When MnFeCo2Ni4 [Pmm2] is calculated with DFT (r2SCAN), the d_max from Mn to its first coordination shell is 2.556 Å.

When Mo6MnFeAl4C4 [Cm, No. 8] ([010] axis strained uniaxially by +1.6%) is calculated with DFT (PBEsol), the d_max from Mn to its first coordination shell is 1.946 Å and the avg. transverse strain εT is -0.415 %.

When MnAu5 [Pmmn, No. 59] is calculated with DFT (PBEsol), the d_max from Mn to its first coordination shell is 2.947 Å.

We ran DFT (PBEsol) on Fe2PdMn6 [C2/m, No. 12] (+1.6% (001) biaxial strain) (remark: not the ground state; doubtful) and found that its d_max from Mn to its first coordination shell is 2.730 Å and its strain component in the direction normal to (001) is -1.343 %.

We ran DFT (PBEsol) on MnFe5PtCo [Amm2, No. 38] (at 2.5 GPa) and found that its d_max from Mn to its first coordination shell is 3.006 Å and its ΔV/V0 is -1.260 %.

We ran DFT (PBEsol) on Mg3MnO4 [Pmmm, No. 47] (-1.6% (010) biaxial strain) and found that its d_max from Mn to its first coordination shell is 2.157 Å and its strain component in the direction normal to (010) is 1.318 %.

When MnFe4Pt3 [Pm, No. 6] (-1% (001) biaxial strain) is calculated with DFT (PBEsol), the d_max from Mn to its first coordination shell is 2.765 Å and the strain component in the direction normal to (001) is 0.684 %.

When Nb4Mn3Fe [Pmmm] (-0.8% biaxial strain in the (010) plane) is calculated with DFT (PBEsol), the d_max from Mn to its first coordination shell is 2.630 Å and the strain component in the direction normal to (010) is 0.868 %.